{"compound": "methylated amorphous SiO2 (a model of SiOCH), with 2.8 Si-CH3 and 1.4 OH per nm²", "system": "tricarbonyl(1,3-cyclohexadiene)ruthenium adsorbed, 1.45 nm² cell", "method": "r2SCAN+rVV10", "remark": "one patch of a glass that a learned potential made; the slab may have a lower form", "change in the cell's dipole moment on adsorption (positive if its positive end points outward) [e Å]": -0.31, "zero-point correction to the adsorption energy [eV]": 0.03, "harmonic entropy of adsorption (250 °C, 1 bar) [J/(mol K)]": -198}
{"compound": "bare Mo(110)", "system": "C atom (bonded to 3 H and O) of intact adsorbed MeOH, coverage 0.89 per nm²", "method": "PBEsol ΔSCF on r2SCAN+rVV10 geometries", "remark": "not checked against measurements; at best metastable, as a reacted form is lower", "core-level C 1s binding-energy shift (relative to C bonded to 3 H and O in gaseous MeOH, after adding the adsorbate-free surface's work function) [eV]": -1.29}
{"compound": "amorphous In-Ga-Zn-O (In:Ga:Zn = 3:1:1)", "system": "O atom (bonded to 2 In and 1 Zn; to 2 In and 2 Zn without the defect; 2.99 Å from the defect) at an O vacancy holding one H (charge -1; as H on metal; the missing O was bonded to 2 In and 1 Zn; nearest metals Ga at 1.1 Å, Zn at 1.8 Å, Zn at 2.0 Å, In at 3.3 Å and Zn at 3.4 Å)", "method": "LAK on r2SCAN geometries", "remark": "such values missed their lab check; a learned potential made the glass; it may ionize in a larger cell; metals trap two of the electrons, and in HSE06 such forms are almost never as stable as charge +1", "quadrupole coupling C_Q of ¹⁷O [MHz]": -3.53}
{"compound": "niobium and nitrogen co-doped monoclinic ZrO2 (P21/c) with cation-site and anion-site dopant fractions of 12.5% and 6.25% respectively", "system": "relaxed lattice parameters and positions (zero stress), one Zr28Nb4O60N4 SQS, no configurational averaging", "method": "r2SCAN+rVV10", "remark": "not checked against measurements", "Hill bulk modulus [GPa]": 190, "Hill shear modulus [GPa]": 94}
{"compound": "amorphous Si3N4 with 4.3×10¹⁴ cm⁻² NH2 and 4.3×10¹⁴ cm⁻² NH", "system": "reaction [C4H7O]H* + RuO4 → [C4H7O]ORuO2(OH)* at a full inhibitor layer of butanal (bound by butanal → C4H8O*; 0.9 per nm²), supercell area 1.16 nm², p_gas = 10 Pa", "method": "transition-state theory on HSE06-D3(BJ)//r2SCAN+rVV10", "remark": "not checked against measurements; its edge-sharing tetrahedra may be unusually reactive; its electronic state is in doubt; one patch of a glass that a learned potential made; the slab has a lower form; with estimated vibrations", "Arrhenius activation energy of the reaction from the adsorbed state (250 °C) [eV]": 0.53, "log10 of the rate constant of the reaction from the adsorbed state in s⁻¹ (250 °C)": 7.6, "log10 of the reverse rate constant in s⁻¹ (250 °C)": -12.6, "log10 of the reaction probability per collision (250 °C)": -1.9}
{"compound": "bare Ru(0001) surface", "system": "reaction HfCp2Cl2 → Hf(C5H5)2Cl* + Cl* (HfCp2Cl2 = dichlorobis(cyclopentadienyl)hafnium) at a full inhibitor layer of (dimethylamino)trimethylsilane (bound by SiMe3(NMe2) → SiC5H14N* + ½ H2; 1.9 per nm²), lateral cell area: 1.57 nm²", "method": "r2SCAN+rVV10", "remark": "an unconfirmed saddle; the inhibitors move aside, over an unknown barrier", "Bader charge of the reacting Ru atom at the transition state [e]": 0.07, "Bader charge of the reacting Hf atom at the transition state [e]": 2.03, "Bader charge of the reacting Cl atom at the transition state [e]": -0.64}
{"compound": "second transition state in the aqueous cleavage of the Si-O bond of Si(CH3)3-OSi(OH)3 (a cluster model of a silylated oxide or low-k film) by H2O2 (keeping its O-O bond)", "system": "3 further explicit waters, etchant at 1 mol/L, associative path; at this point: Si-O breaks and 2 H transfers", "method": "B3LYP-D4/C-PCM", "Si-O distance (bond to the leaving group) [Å]": 1.943, "magnitude of the imaginary frequency [cm-1]": 529}
{"compound": "scission of surface-bound (CH3)2NNH2 into surface-bound N(CH3)2 and NH2 on Ir(111)", "method": "rev-vdW-DF2", "remark": "not checked against measurements", "reaction energy (each species adsorbed separately) [eV]": -0.88}
{"compound": "[Ru(HO2)2(OH)(H2O)3] species in an aqueous medium", "system": "octahedral, doublet, ligand bound by 2 O, protonated at O ×2; ligand, in any protonation state: peroxide", "method": "B3LYP-D4/C-PCM with no outer waters", "highest harmonic wavenumber [cm-1]": 3808}
{"compound": "Nb5Te4", "space_group": "I4/m, no. 87", "system": "r2SCAN lattice parameters and atomic positions", "method": "LAK", "mean Fermi velocity [×10⁵ m/s]": 3.89}
{"compound": "the gas-phase reaction ZnMe(OiPr) → ZnMe(OH) + propene", "method": "transition-state theory on ωB97M-V//PBE0-D3(BJ)", "remark": "not checked against measurements", "log10 of the high-pressure rate constant in s⁻¹ (200 °C)": -14.4, "log10 of the high-pressure rate constant in s⁻¹ (300 °C)": -9.4, "log10 of the high-pressure rate constant in s⁻¹ (400 °C)": -5.9}
{"compound": "amorphous oxide of In and Ga in the atomic ratio 1:5", "system": "Ga atom (neighbours O at 1.90, 1.92, 1.97, 1.99 and 2.03 Å; nearest metal Ga at 2.85 Å; 4.62 Å from the defect) at interstitial H (charge 0; as unbonded H; nearest metals Ga at 2.2 Å, Ga at 2.9 Å, Ga at 3.0 Å, Ga at 3.1 Å and Ga at 3.1 Å)", "method": "r2SCAN", "remark": "a learned potential made the glass; this method's Ga and In couplings were 30 to 70% too small in two measured radicals; the isotropic part lacks core polarization; this form is never the stable one in HSE06", "isotropic ⁶⁹Ga hyperfine coupling [MHz]": 9.2, "principal ⁶⁹Ga hyperfine value (smallest in size) [MHz]": 7.8, "principal ⁶⁹Ga hyperfine value (middle in size) [MHz]": 7.9, "principal ⁶⁹Ga hyperfine value (largest in size) [MHz]": 12.0}
{"compound": "elementary step CNH2* → NH2* + C* on RhAl(110) with mixed Al/Rh termination", "method": "rev-vdW-DF2", "C-N distance in the transition state (breaking bond) [Å]": 2.31, "magnitude of the transition state's imaginary frequency (rigid slab) [cm-1]": 218, "net Bader charge on the adsorbate in the transition state [e]": -1.10, "zero-point correction to the forward barrier [eV]": -0.09}
{"compound": "amorphous InGaZnO4 (cooled at 270 K/ps)", "system": "In atom (bonded to 5 O; to 6 O without the defect; 2.19 Å from the defect) at an O vacancy (charge +2; the missing O was bonded to 3 In and 1 Ga; nearest metals In at 2.2 Å, In at 2.3 Å, Ga at 2.3 Å, In at 2.7 Å and In at 3.4 Å)", "method": "r2SCAN", "remark": "such values missed their lab check, which had only other elements; a learned potential made the glass; the structure isn't a minimum in HSE06", "quadrupole coupling C_Q of ¹¹⁵In [MHz]": -96, "field-gradient asymmetry η": 0.22}
{"compound": "a 4-atom W cluster on Rh(111)", "system": "lowest form found, unreacted with the surface", "method": "r2SCAN+rVV10", "remark": "this method missed its lab check; the slab's magnetism may be an artefact", "binding energy per atom against isolated adatoms (positive if bound) [eV]": 0.35, "energy to detach one atom as an isolated adatom [eV]": 0.58, "energy per atom relative to the bulk metal [eV]": 1.63, "binding energy per atom against free atoms (positive if bound) [eV]": 6.72, "energy to split into adsorbed clusters of 2 and 2 atoms [eV]": 1.79}
{"compound": "Al-terminated θ-CuAl2(110) with a flat, clean surface", "system": "cut with its top layer 1.35 Å above the next (Al) layer, termination variant 1, primitive surface cell", "method": "r2SCAN", "remark": "not checked against measurements", "fraction of electrons reflected into another band": 0.16}